First-principles data

CN2OS2 (space group P212121) by r²SCAN+D3(BJ) -> calculated smallest direct gap 2.702 eV
BePSb3Sn2Zn (space group P1, triclinic) by HISS -> calculated smallest direct gap 1.049 eV
In2GaAlO6 (space group P-6m2), +0.8% biaxial strain in the (0001) plane by r²SCAN -> calculated smallest direct gap 2.721 eV
P2O3 (space group R3m) by HSE06+D3 -> calculated smallest direct gap 5.659 eV